First-principles data

Within HSE06 hybrid DFT, V_O near the a-HfO2/a-InGaZn4O7 interface (2.0 Å from interface 2 in a-InGaZn4O7, coordinated by 1 Ga, 1 In and 2 Zn) (remark: one site in one model; one charge is only metastable; the defect moves or rebonds away from this site; includes a wider rearrangement of the stack; not converged with the cell's size; a lower structure may be missing; this method missed its lab check; includes rebonding) is found to have a vertical trap level ET − EV(a-InGaZn4O7) for charge +1 → +2 of 1.44 eV, a lattice relaxation energy following the vertical +1 → +2 transition of 2.25 eV and a ΔQ between the relaxed geometries of charge states +2 and +1 of 30.2 amu^½ Å.
V_O near the a-Al2O3/a-InGaZn4O7 interface (1.0 Å from interface 1 in a-InGaZn4O7, coordinated by 1 Al, 2 Ga and 1 Zn) was studied in HSE06 hybrid DFT (remark: one site in one model; a metastable level; the glass itself may hold the carrier; not converged with the cell's size; this method missed its lab check; includes rebonding), where its vertical trap level ET − EV(a-InGaZn4O7) for charge 0 → +1 equals 0.24 eV, its lattice relaxation energy following the vertical 0 → +1 transition equals 1.63 eV and its ΔQ between the relaxed geometries of charge states +1 and 0 equals 30.5 amu^½ Å.